DFT results

| compound | symmetry | functional | remark | formation energy per atom [eV/atom] |
|---|---|---|---|---|
| orthorhombic Cd₂ZnTe₃ | Immm | AM05 | doubtful: it includes the strain energy of another functional's geometry | -0.20 |